Simulation summary

compound; space group; case; theory; remark; result
AuCu; Pm-3m, #221; -; DFT-r2SCAN; -; unit-cell parameter a 3.073 Å
Ba4SnGeP4; P21; -; DFT-HSE06; -; calculated band-gap energy 0.9 eV
Zr6Mn7; R-3m, #166; -; DFT-HSE06; -; N(E) within ~0.4 eV of EF 0.654 states/eV per atom
GeBiTe3; P-31m, #162; point defect Sb_Bi, on 1 of 6 sublattice sites; PET-OMAD-S+D3(BJ) (machine-learned potential); -; substitutional energy 0.3 eV
C14 Laves phase Na2Ba; P63/mmc; neutral N interstitial, 36-atom cell, Ba-rich; DFT-r2SCAN; -; energy of formation -0.4 eV
Rb2MnI6; Fm-3m, #225; -; PBEsol+U+SOC; -; "maximum site-projected spin moment 4.169 μB; maximum absolute m_orb over all atomic sites 0.050 μB"
ScFeIn5; Pmmm, #47; point defect Cr_Fe, on 1 of 4 sublattice sites; DFT-r2SCAN; -; "unit-cell parameter a 4.576 Å; length of lattice vector b 4.579 Å; c-axis length 7.370 Å; mean dopant–neighbour distance over the 8 closest atoms 2.790 Å; atomic volume change ΔΩ/Ω0 1.498 %"
gamma-Y2Si2O7; P2_1/c, #14; point defect S_O (site 3 of 4), with 2.38% sulfur; r²SCANh; doubtful: the cell isn't fully relaxed; "calculated max. energy gap near EF 5.930 eV; calculated gap between the highest occupied and lowest unoccupied levels 5.930 eV"
monoclinic Na3ScF6 (001) surface; -; d_slab = 12.2 Å; DFT-r2SCAN; -; electron affinity (EA) 0.7 eV
TiCo2Si; -; film, in (110) orientation,, film thickness ~8 Å; DFT-r2SCAN; doubtful; vacuum work function 4.3 eV
Mg2CdZn3S6; Cm, #8; point defect v_S^0 (next to 4 Zn), 24-site supercell, all Δμ = 0 relative to the elemental phases; PET-OMat-S+D3(BJ) (machine-learned potential); -; energy of formation 4.0 eV
NbW2Mo5; I4/mmm, #139; point defect Mo_W^0, 32-site supercell, all Δμ = 0 relative to the elemental phases; rev-vdW-DF2; doubtful: it includes the strain energy of another functional's geometry; energy of formation 0.0 eV
V7Si; I4/mmm; -; DFT-r2SCAN; -; cell volume per atom 13 Å³/atom
Ti4MoWSe2Te10; Cm; -; HSE12; -; calculated band-gap energy 0.0 eV
full-Heusler ScPd2Pb (110) surface; -; d_slab = 9.3 Å; DFT-PBEsol; -; vacuum work function 4.0 eV
MgCd5Hg2Te8; Pm, #6; point defect v_Te^0 (site 1 of 8), cell size N_atoms = 32; DFT-r2SCAN; -; N(E) within ~0.4 eV of EF 0.143 states/eV per atom